Computed values

## BiCu3S3 (P2_12_12_1)
B3LYP results
theoretical energy band gap: 2.2 eV
measured: optical gap = 1.4 eV (direct forbidden Tauc fit, optical absorption)

## Ti5Si3 (P63/mcm)
RPBE results
lattice parameter a: 7.519 Å
c: 5.172 Å
measured: a = 7.465, c = 5.162 Å (Mn5Si3 type (D8_8), exact alloy composition not known)

## antifluorite Be2B
r2SCAN results
elastic tensor component C33: 271 GPa
elastic tensor component C44: 143 GPa
elastic tensor component C66: 143 GPa

## half-Heusler MnNiSb (F-43m)
LDA results
compressional wave velocity vp: 5.17 km s⁻¹
shear wave velocity: 2.65 km s⁻¹
TD: 351 K
measured: Debye temperature = 312 K (bulk, from wave vector dependent scattering, inelastic neutron scattering)